Calculated properties

BaGa(BO3)F2 in P63/m by HSE06 → theoretical energy gap 7.2 eV
Ba2CoFeO6 in Cc by r2SCAN+U → theoretical energy gap 0.6 eV
RbCaAs in P4/nmm by r2SCANh → theoretical energy gap 2.3 eV
Li5Ta3S10 in C2/m, no spin by r2SCAN → theoretical energy gap 0.1 eV